First-principles data

compound; theory; remark; CBO vs rutile TiO₂ (G0W0, most stable facet) [eV]
(100)-oriented DyAlO₃ perovskite surface; band alignment in G0W0 (on r²SCAN's bands); "about 0.4 eV more on a face of like energy; 4f levels left out"; 4.66